Computed values

* Hf2ZrSi3N8 [P1]: PBEsol mean electronic relative permittivity 6.873, long-wavelength refractive index (mean over directions) 2.622